{"formula": "triclinic Ag1 Au1 Cl6 Cs2", "sg": "P-1", "xc": "r²SCAN+rVV10", "D_calc [g cm⁻³]": 4.61, "E_hull (compound itself excluded from the hull) [meV/atom]": 69, "atomisation energy per atom [eV/atom]": 2.95}